{"formula": "ordered In₀.₅Ga₁.₅NAs", "sg": "#156", "xc": "DFT (PBEsol)", "volume per atom [Å^3/atom]": 18}
{"formula": "InGaS3", "sg": "Cmc21", "xc": "DFT-LDA", "volume per atom [Å^3/atom]": 21}
{"formula": "LaScO3", "sg": "R-3", "xc": "r2SCAN meta-GGA", "static dielectric constant": 22, "observed": "LaScO3 (Pnma): static permittivity 30 (298 K)"}
{"formula": "ordered Ba₀.₅Sr₀.₅LaZn₂Si₂", "sg": "#12", "xc": "DFT-LDA", "remark": "doubtful: it includes the strain energy of another functional's geometry", "formation energy [eV atom⁻¹]": -0.5}
{"formula": "Tl₂NaIrF₆", "sg": "#225", "xc": "WC", "remark": "doubtful", "orientationally averaged effective hole mass (harmonic average) [m₀]": 6.742}
{"formula": "Ba₃ZnO", "sg": "#221", "xc": "MACE-MPA-0 (machine-learned potential)", "aggregate compressional wave velocity VP [km/s]": 3.084, "isotropic aggregate VS [km/s]": 1.756, "Debye temperature ΘD from the average sound velocity [K]": 180.5}
{"formula": "AgLiAl₂Se₄", "sg": "#82", "xc": "DFT (PBEsol)", "mean high-frequency relative permittivity": 6.126, "static refractive index n(0) averaged over directions": 2.475, "signed birefringence (nε − nω)": -0.016}
{"formula": "Sn₂GeSi₉", "sg": "#156", "xc": "PBEsol+SOC", "density of states within about 0.4 eV of the Fermi energy [states/eV per atom]": 0.129}